Calculated properties

TiMo2AlC2 MAX phase by r²SCAN => bulk modulus 233 GPa
Y2Ir5ZnB2 (P4/mbm) by r²SCAN => bulk modulus 209 GPa
orthorhombic MgRhGe (Pnma) by r²SCAN => bulk modulus 125 GPa
trigonal BaMnPtO6 (P312) by r²SCAN => bulk modulus 100 GPa
monoclinic BaGdCl5 (C2/c) by r2SCAN+rVV10 => bulk modulus 45 GPa
tetragonal La2YFeBi (P4/mmm) by r2SCAN+rVV10 => bulk modulus 58 GPa
tetragonal Ba2Zn3In4Al (P-4m2) by r²SCAN => bulk modulus 48 GPa
tetragonal BaPd2GaAl (P4/nmm) by r²SCAN => bulk modulus 57 GPa
monoclinic La2ScVS6 (P2_1/c) by r²SCAN => bulk modulus 82 GPa
triclinic Ge7Si9 (P1) by r²SCAN => bulk modulus 86 GPa
Sr3Ag2Au9 (Immm) by r²SCAN => bulk modulus 80 GPa
La2RuPd3Ge4 (P-4m2) by r²SCAN => bulk modulus 125 GPa
monoclinic AgCuSe (Cm) by r2SCAN+rVV10 => bulk modulus 44 GPa
C17H12BrNO (P-1) by r2SCAN+rVV10 => bulk modulus 13 GPa
orthorhombic TiRhSi2 (Pnma) by r²SCAN => bulk modulus 171 GPa
triclinic Cr2Ti5O13 (P-1) by r2SCAN+U => bulk modulus 206 GPa